Ta5GaSn2 (I4/mcm), (101) surface; r²SCAN; vacuum work function 4.37 eV
GePd5Sb (P4/mmm), (312) surface plane; r2SCAN+rVV10; vacuum work function 4.69 eV
Zr5Si4 (P41212), (201) surface; r²SCAN; vacuum work function 4.00 eV
theta-dinickel silicide, (11-20) surface plane, ISPIN = 1; r²SCAN; vacuum work function 5.09 eV; vs expt.: Ni2Si (Pnma): work function = 4.94 eV
Fe2Ni (P-3m1), (02-21) surface plane; r²SCAN; vacuum work function 4.21 eV
MnFeCo4GaSi (P4/mmm), (112) surface; r²SCAN; vacuum work function 4.72 eV
Ni2Si2Th (I4/mmm), (112) surface plane, ISPIN = 1; r²SCAN; vacuum work function 4.06 eV
B2TaTi (I4_1md), (110) surface plane; r²SCAN; vacuum work function 4.22 eV
GeRhTa (F-43m), (110) surface plane; r2SCAN+rVV10; vacuum work function 4.44 eV
Au6InY2 (I4/mmm), (001) surface plane; r²SCAN; vacuum work function 4.28 eV
TlS (thallium monosulfide) (Fm-3m), (331) surface plane; PBEsol; vacuum work function 4.48 eV
Ca2N2Y (R-3m), (0001) surface plane; r²SCAN; vacuum work function 3.65 eV
BeSi2Tc5 (I4/mcm), (110) surface plane; r²SCAN; vacuum work function 4.61 eV
Zr2C (dizirconium carbide) (P4_2/mnm), (110) surface plane; r²SCAN; vacuum work function 3.30 eV
MoTa (Imma), (112) surface plane; r²SCAN; vacuum work function 4.65 eV
WRe2N (P-6m2), (0001) surface; PBEsol; vacuum work function 5.76 eV